First-principles data

freestanding nanosheet of polar Pmn2_1-phase HfO2 with (011) faces and 5 cation layers, indexed on a 3.4 × 5.1 × 3.8 Å cell, with 2 H2O taken up on each face per 43 Å² cell, faces named by its polarization as cut by r2SCAN on r2SCAN+rVV10 geometries (remark: not checked against measurements) => parent-crystal ΔE vs. bulk monoclinic (P21/c) 125.0 meV per cation
polar o-phase (Pca21) Hf0.5Zr0.5O2 (001) film with 6 layers of metal ions and vacuum on both sides, polar axis c, Hf and Zr in alternate planes, with 1 × (O replaced by NH) on each face per 26 Å² cell, faces named by its polarization as cut by PBEsol on r2SCAN+rVV10 geometries (remark: not checked against measurements) => parent-crystal ΔE vs. bulk monoclinic (P21/c) 55.8 meV per cation